DFT results

PBEsol+DMFT predicts that Ti2SSeTe2 (space group #156) has a largest lasting moment of a d shell in the paramagnet of 0.101 μB, a largest instantaneous moment of a d shell of 1.514 μB and a mass enhancement of the quasiparticles of 1.155.

r2SCAN+rVV10 gives PtVHfS6 (space group #156) a volume of 20 Å³/atom.

DFT-LDA gives FeCaOS (space group #4) ((100) plane strained biaxially by -2.4%) a largest spin moment on one atom of 3.337 μB.

PET-OMat-S (machine-learned potential) predicts that Au2TaMg (space group #139) has a formation energy of -0.2 eV/atom.

DFT (PBEsol) predicts that CdPd7 (space group #225) has a density of states within about 0.2 eV of the Fermi level of 1.447 states/eV per atom, a shear modulus (Hill average) of 52.82 GPa, a Young's modulus (Hill average) of 144.8 GPa, an elastic constant C11 of 226.5 GPa, an elastic constant C12 of 166.2 GPa and an elastic constant C44 of 76.85 GPa.

MACE-MPA-0 (machine-learned potential) gives strontium monoaluminate (space group #182) (keeping the BaAl2O4 lattice) (remark: without LO-TO splitting) a highest zone-center phonon of 945 cm-1.

r2SCAN meta-GGA predicts that HfZrO4 (space group P-4m2) (+4.5% shear strain between [001] and [110]) (remark: without LO-TO splitting) has a highest zone-center phonon of 669 cm-1.

AM05 gives WZ indium(III) phosphide (shear strain of +4.5% between the [11-20] and [0001] directions) a lowest optical phonon at the zone centre (negative if imaginary) of 53.01 cm⁻¹.

HSE06 hybrid DFT gives Hf2SiC (space group #194) (keeping the Hf2SiN lattice) a density of states within about 0.2 eV of the Fermi level of 0.229 states/eV per atom.

PET-OMat-S+D3(BJ) (machine-learned potential) predicts that Sb6S3Se2Te4 (space group #8) has a formation energy of -0.2 eV/atom.

r2SCAN meta-GGA predicts that InAg8Au2Sb (space group #12) (pressure: 2.5 GPa) has a longest distance from Au to its first shell of neighbours of 3.009 Å and a change in volume of -2.337 %.

DFT (PBEsol) gives AgCuZn2 (space group Pmmn) a resistivity at 300 K of 6 μΩ cm.

DFT (PBEsol) predicts that MnEuSbF (space group #59) (pressure: 1.5 GPa) has a largest spin moment on one atom of 6.652 μB.

DFT (PBEsol) predicts that NiRh4 (space group #87) (pressure: 5 GPa) has a density of states within about 0.2 eV of the Fermi level of 1.450 states/eV per atom.

HSE06 hybrid DFT predicts that NbTiSc2O7 (space group #8) has a formation energy of -3.2 eV/atom.

DFT (PBEsol) gives Pd2Te2SeS (space group Pm) (remark: without LO-TO splitting) a highest zone-center phonon of 242 cm-1.

DFT-LDA predicts that CdZnAu2La (space group #22) has a density of states within about 0.4 eV of the Fermi level of 0.528 states/eV per atom.

MS-B86bl predicts that HfTi2Te6 (space group P-31m) (-2% biaxial strain in the (0001) plane) has a density of states within about 0.2 eV of the Fermi level of 0.424 states/eV per atom.

r2SCAN meta-GGA gives Ba2ZnSi (space group R3m) a density of 4.106 g/cm³, a mean distance to the nearest neighbour of 2.977 Å, a lattice constant a of 4.355 Å, a lattice constant c of 27.20 Å and a mean distance from the Zn site to its 3 nearest neighbours of 2.514 Å.

AM05 predicts that AlGa2NP2 (space group #44) has a volume of 17 Å³/atom.

HSE06 hybrid DFT predicts that Pt3RhCa2 (space group #166) (remark: without LO-TO splitting) has a highest zone-center phonon of 236 cm-1.

DFT (PBEsol) predicts that InNaK2I4 (space group #10) (+1.5% axial strain in the [010] direction) has a lowest optical phonon at the zone centre (negative if imaginary) of 24.93 cm⁻¹, a mean electronic relative permittivity of 3.828 and a long-wavelength refractive index (mean over directions) of 1.956.

DFT (PBEsol) predicts that antiperovskite PtMn3N (space group #221) (remark: not the ground state) has a magnetic moment of 1.5 μB/atom.

r2SCAN+D4 gives GaAlB3N5 (space group R3m) (+1.5% biaxial strain in the (0001) plane) (remark: without LO-TO splitting) a highest zone-center phonon of 1237 cm-1.